* Ba2CoN2, (001) film, about 13 Å thick (on the ordered crystal's own axes): PBEsol+SOC total magnetic moment per atom 0.2 μ_B/atom
* NbPd5Ag2 [I4/mmm], Au substituting for Pd (next to 4 Ag, 2 Nb and 6 Pd), 1 in 20: HSE06 hybrid DFT density of states within about 0.4 eV of the Fermi energy 0.346 states/eV per atom
* MgLa<sub>2</sub> [Cmcm, #63], (100) facet, 5.7-Å-thick slab: r²SCAN+D4 density of states within about 0.2 eV of the Fermi energy 1.347 states/eV per atom
* Co<sub>2</sub>Pt<sub>3</sub>Ni [P-3m1, #164], (0001) facet, 6.4-Å-thick slab: PBEsol+SOC work function Φ 5.2 eV
* BaIr<sub>2</sub>Sn<sub>2</sub> [I4/mmm, #139], (101) facet, 12.5-Å-thick slab: DFT (PBEsol) work function Φ 3.8 eV
* Ca<sub>3</sub>AlO [Pm-3m, #221]: HSE06 hybrid DFT density of states within about 0.4 eV of the Fermi energy 0.455 states/eV per atom, C11 19.23 GPa, C12 69.58 GPa, C44 50.06 GPa
* AuAg<sub>5</sub> [P4/mmm, #123], (101) facet, 11.2-Å-thick slab: r2SCAN meta-GGA (remark: doubtful) density of states within about 0.2 eV of the Fermi energy 0.248 states/eV per atom
* Nb<sub>2</sub>IrSi<sub>2</sub> [C2/m, #12]: DFT (PBEsol) density of states within about 0.4 eV of the Fermi energy 0.475 states/eV per atom
* LuCo<sub>2</sub>Ge<sub>2</sub> [I4/mmm, #139], (100) facet, 5.8-Å-thick slab: r2SCAN meta-GGA density of states within about 0.2 eV of the Fermi energy 0.751 states/eV per atom
* Nb<sub>5</sub>Ni, film with its surfaces parallel to the (010) planes, roughly 13 Å in thickness, corresponding to a {110} face of the cubic parent: r2SCAN meta-GGA calculated band-gap energy 0.0 eV
* AgAlSe<sub>2</sub> [P3m1, #156], (11-20) facet, 3.7-Å-thick slab: SevenNet-0 (machine-learned potential) γ<sub>surf</sub> -0.1 J m⁻²
* PtPdSi [Pnma, #62], substitutional Ni on the Pd site, 1-in-8 replacement: HSE06 hybrid DFT substitution energy 0.9 eV
* KNaLiAu3P2 [R3m]: r2SCAN meta-GGA m<sub>h</sub>* (harmonic average over directions) 0.227 m₀, highest zone-center phonon frequency of the computed cell 368.4 cm-1
* Sc2VRh5B2 [P4/mbm], neutral Rh-on-V antisite, 40-atom cell, from the pure elements: HSE06 hybrid DFT (remark: doubtful: it includes the strain energy of another functional's geometry) formation energy E<sub>f</sub> 1.9 eV
* Cu<sub>2</sub>InSe<sub>2</sub>S [Cc, #9]: BEEF-vdW density of states within about 0.4 eV of the Fermi energy 0.493 states/eV per atom
* NiIn<sub>2</sub>Te<sub>4</sub> [I-4, #82], neutral Ni on the In site (site 1 of 2), calculated in a cell of 35 atoms: EV93 density of states within about 0.4 eV of the Fermi energy 0.789 states/eV per atom